According to r2SCAN meta-GGA, EuSi2 on a Si (001) substrate, with interfacial Te has an interface energy of 1.06 J/m².
At the r2SCAN meta-GGA level, amorphous Zr0.8Al0.2O1.9 on top of 4H-SiC (remark: a learned potential made the glass) shows an insulator density of 4.822 g/cm³ and an insulator's optical permittivity of 4.134.
According to r²SCAN+rVV10, the Au (001)–Mo2N (001) interface has a work of separation of 2.78 J/m², a work of adhesion (at most twice the metal's surface energy) of 2.78 J/m², a contact angle of 4 degrees and a spacing of 2.39 Å.
According to r²SCAN+rVV10, the NiAl (110)–polar orthorhombic hafnia-structured HfO2 (110) interface (remark: this method failed a lab check: a work of adhesion's change between two substrates) has a work of separation of 1.71 J/m², a work of adhesion (at most twice the metal's surface energy) of 1.71 J/m² and a contact angle of 98 degrees.
At the r²SCAN+rVV10 level, TiIr3 (110)/trigonal Si3N4 (10-10) (remark: this method failed a lab check: work of separation) shows a work of separation of 3.36 J/m².
At the HSE06 hybrid DFT level, hydrogen interstitial at the TiSi(101)/Si(001) interface (1.69×10¹⁴ atoms/cm²) (remark: an idealized interface; the same calculation in r2SCAN failed its lab check) shows an electron barrier of 0.55 eV and a hole barrier of 0.61 eV.
At the r²SCAN+rVV10 level, Cu (111)/LiTaO3 (11-20) shows a shortest distance across of 1.95 Å and an interface dipole of 0.79 eV.
At the HSE06 + SOC level, the InPSb (Sb fraction 0.1875)–ZnSeTe (Te fraction 0.9375) heterointerface on a (110) GaSb substrate shows a hole barrier from the first layer into the second of 0.111 eV, a computed first layer's gap of 0.564 eV and a computed second layer's gap of 1.829 eV.
According to r²SCAN+rVV10, As2Te3 (100)/NdOBr (001) has a work of separation of 0.20 J/m², a shortest distance across of 3.61 Å and an interface dipole of -0.08 eV.
According to r2SCAN meta-GGA, amorphous B2O3 on top of GaN (remark: a learned potential made the glass) has an insulator density of 1.553 g/cm³ and an insulator's optical permittivity of 1.930.
According to r²SCAN with HSE06 band edges, a crystalline HfTiN2 gate electrode on amorphous Al2O3 (remark: a learned potential made the glass; doubtful) has a hole barrier of 5.232 eV.
According to HSE06 + SOC, the Ge–In0.1875Al0.8125As0.75P0.25 heterointerface on a (110) Ge substrate has a hole barrier from the first layer into the second of 1.160 eV, a computed first layer's gap of 0.716 eV and a computed second layer's gap of 1.923 eV.
At the r²SCAN with HSE06 band edges level, RuAl on a Ge (110) substrate (remark: this method failed its lab check) shows an electron barrier of 0.60 eV and a hole barrier of 0.05 eV.
At the dielectric-dependent PBE0 level, amorphous Nb0.6Si0.4O2.3 on top of GaN (remark: a learned potential made the glass) shows a computed insulator gap of 6.138 eV.
At the r²SCAN+rVV10 with HSE06 band edges level, the Rh (001)–SnO2 (101) interface shows an electron barrier of 0.24 eV.
At the r²SCAN+rVV10 with dielectric-dependent hybrid r²SCAN band edges level, a CuInTe2 (110)/CuGaTe2 (110) junction (remark: this method missed its lab check) shows a conduction offset (film less substrate) of -0.37 eV.